First-principles data

Task: estimate the r2SCAN result for ZrB4 (P4/mbm).
Answer: E_f -0.4 eV per atom

Task: estimate the r2SCAN+U result for CoMnO3(OH) (Pm).
Answer: maximum magnetic moment on an individual atom 2.57 μ_B, magnetization 0.00 T and E(lowest non-FM order) − E(FM) -7 meV per magnetic atom